DFT results

| Compound | Space group | Case | Functional | Remark | Result |
|---|---|---|---|---|---|
| tetragonal ordered CdSe0.5Te0.5 | No. 115 | - | PET-OMat-S (machine-learned potential) | - | energy relative to the R3m structure -4.42 meV/atom |
| 4H-silicon carbide | - | started as P63mc | SevenNet-l3i5+D3(BJ) (machine-learned potential) | - | energy relative to the R3m structure 1.22 meV/atom |
| CdZnSe2 | P3m1 | - | WC | doubtful: it includes the strain energy of another functional's geometry | energy relative to the R3m structure 2.75 meV/atom |
| hexagonal gallium selenide | No. 194 | - | DFT-LDA | doubtful: it includes the strain energy of another functional's geometry | energy relative to the R3m structure 168.6 meV/atom |
| 4H-germanium carbide | No. 186 | started as P63mc | r2SCAN meta-GGA | - | energy relative to the R3m structure 0.28 meV/atom |
| 4H-zinc sulfide | No. 186 | started as P63mc | Stillinger-Weber (force field) | - | energy relative to the R3m structure 0.00 meV/atom |
| trigonal ordered Cd0.5Zn0.5S | No. 156 | - | GGA-PBEsol | - | energy relative to the R3m structure 0.90 meV/atom |
| hexagonal germanium selenide | No. 186 | - | GGA-PBE | - | energy relative to the R3m structure 112.6 meV/atom |
| monoclinic indium monotelluride | No. 12 | - | PBE+D3(BJ) | - | energy relative to the R3m structure -2.46 meV/atom |
| monoclinic indium monoselenide | No. 12 | - | DFT-LDA | doubtful: it includes the strain energy of another functional's geometry | energy relative to the R3m structure 1.81 meV/atom |
| rhombohedral Ge1 S4 Sb2 | No. 166 | - | PET-OMat-S (machine-learned potential) | doubtful: it includes the strain energy of another functional's geometry | energy relative to the R3m structure 174.9 meV/atom |
| tetragonal cadmium manganese telluride (CdMnTe2) | No. 123 | - | DFT-LDA | not the ground state | energy relative to the R3m structure 10.83 meV/atom; Poisson's ratio (Hill average) 0.301; longitudinal speed of sound in a polycrystal 3.744 km/s; transverse speed of sound in a polycrystal 1.998 km/s; elastic Debye temperature 227.9 K |
| hexagonal bismuth phosphide | No. 186 | - | r2SCAN meta-GGA | - | energy relative to the R3m structure 161.0 meV/atom |
| cubic bismuth antimonide | No. 225 | - | GGA-PBE | doubtful: it includes the strain energy of another functional's geometry | energy relative to the R3m structure 43.85 meV/atom |
| cubic germanium telluride | No. 216 | - | r2SCAN meta-GGA | - | energy relative to the R3m structure 315.6 meV/atom |